Computed values

crystal; symmetry; functional; remark; mixing energy relative to MgSc₂In and CdSc₂In in the P4/mmm structure [meV atom⁻¹]
monoclinic MgCd₂Sc₆In₃; C2/m; DFT (r2SCAN); doubtful: the cell and its end members may not have kept one structure; 0.545
monoclinic Mg₂CdSc₆In₃; C2/m; DFT (PBEsol); doubtful: the cell and its end members may not have kept one structure; 5.822